Computed values

InAuO in Cmme; MACE-MPA-0 (machine-learned potential) (remark: without LO-TO splitting); highest Γ-point phonon frequency: 543 cm-1
SnSi3C4 in P-43m, +1% biaxial strain in the (111) plane, other dimensions held; PBEsol (remark: without LO-TO splitting); highest Γ-point phonon frequency: 766 cm-1